Calculated properties

* CdSe in P63mc, #186, Cu substituting for Cd at the I2 intrinsic stacking fault on (0001), charge -1: r2SCAN (VASP) Bader charge of Cu at the site nearest the fault plane 0.4 e, d_min(Cu–Se) at the site closest to the fault plane 2.443 Å, off-center displacement of Cu at the site closest to the fault plane 0.02 Å, Bader charge of Cu far from the fault 0.4 e, minimum Cu–Se distance far from the fault plane 2.443 Å, Cu off-site displacement (far from the fault plane) 0.02 Å